Computed values

Task: estimate the r²SCAN result for the Σ55 (756)[11-2] symmetric tilt grain boundary in bcc W.
Answer: minimum W–W separation 2.42 Å